r²SCAN + harmonic transition-state theory gives an O vacancy near the interface of amorphous Hf0.5Zr0.5O2 on amorphous SiO2 (1.3 Å into the amorphous Hf0.5Zr0.5O2 from interface 2, total charge +1, reaction: H in the O vacancy → the vacancy + H on a nearby anion) (remark: one path at one site in one model; only H's modes are counted, with one too many at the saddle; no tunnelling; not checked against measurements) a kH/kD for the forward reaction at 125 °C of 0.6, a kH/kD for the forward reaction at 400 °C of 0.7, a reverse-rate isotope ratio, H over D, at T = 125 °C of 1.3 and a reverse-rate isotope ratio, H over D, at T = 400 °C of 1.1. PBEsol ΔSCF on r²SCAN+rVV10 geometries gives a surface Y atom (bonded to 5 O, and to O of the adsorbate; 1.4 Å below the adsorbate-free surface's top heavy atom; one of 3 alike) beside reacted acetic acid (split into C2H3O2 (on Y) and H (on O)) on fluorinated bixbyite Y2O3(111) surface (3.1 bridging F/nm²) (coverage 0.52 per nm²) (remark: its lab check passed, but had no case like this; its calibration, in a metal, may not carry over; other products may be lower; less sure for a transition metal in a compound) a BE(Y 3d5/2) relative to E_vac of the surface prior to adsorption (single-line experimental calibration) of 161.32 eV. HSE06 ΔSCF on r²SCAN+rVV10 geometries gives a C atom (bonded to 3 H and N; one of 2 alike) of intact adsorbed HNMe2 on clean m-ZrO2(-111) (coverage 0.75 per nm²) (remark: its lab check passed, but had no case like this) a BE(C 1s) relative to E_vac of the surface prior to adsorption (single-line experimental calibration) of 291.26 eV. binary-encounter-Bethe (BEB) theory on Hartree-Fock orbitals with an ωB97M-V threshold gives gaseous Sb(OH)(OiPr)2 (name: hydroxodiisopropoxoantimony) (remark: not checked against measurements) an electron energy at the ionization cross section maximum of 81 eV. r²SCAN+rVV10 predicts that a top Cu atom (originally bonded to 3 I) carrying 2 PMe3 on (110) CuI surface (1.52 nm² cell) (remark: includes a rearrangement of the surface) has a Bader net atomic charge (NAC) of Cu of 0.26 e, a combined Bader charge of the ligands of 0.37 e, a displacement of the Cu atom toward the vacuum of 2.41 Å, a shortest surface bond of the Cu atom of 2.73 Å and a CN of Cu to the surface (remaining bonds, excluding ligands) of 2. PBEsol gives the band of the Ge-B stretch of BH2 bonded to two Ge (the lower in wavenumber of 2 such; one mode per cell) at the reacting site after the step BH3(g) → BH2* + H* (at the two atoms of one dimer (bare Ge and bare Ge)) on pristine Ge(001)(2×1) (2.6 nm² cell) (remark: other bonds also changed, which the equation doesn't show; the product may have lower forms) a mean bond length ⟨r⟩ of the stretching bonds of 2.137 Å. transition-state theory on RPBE//r²SCAN+rVV10 gives the etch step (*O)2Si(OH)2 + HF(g) + H2O(g) → (*O)SiF(OH)2 + *OH + H2O(g) (HF breaking the Si-O back bond, with H2O as the proton's relay) on amorphous SiO2 surface with an OH density of 4.1 nm⁻² (at a site where one Si atom starts bonded to O at 1.60, O at 1.63, O at 1.64, O at 1.64 Å, 1.45 nm² cell) (remark: r2SCAN+rVV10 missed its lab check on barriers; one patch of a glass that a learned potential made; one site of one small amorphous model; the surface is metastable, as it has a lower form) a log10 of the rate coefficient in s⁻¹ for crossing the activation barrier from the adsorbed state, 25 °C of -14.1, a log10 of the rate coefficient in s⁻¹ for crossing the activation barrier from the adsorbed state, 250 °C of -3.2 and a log10 of the rate coefficient in s⁻¹ for crossing the activation barrier from the adsorbed state, 600 °C of 2.6. RPBE//rev-vdW-DF2 gives MoO2I2* dissociation to MoO2I* + I* on I/Mo(321) with an initial coverage of 5.4 I atoms/nm² (1.11 nm² cell) (remark: the layer rearranges into a higher form than its reference, and a lower one may exist; the saddle has no imaginary mode on a rigid slab) an ETS − EIS, with the adsorbed reactant as initial state of 1.40 eV.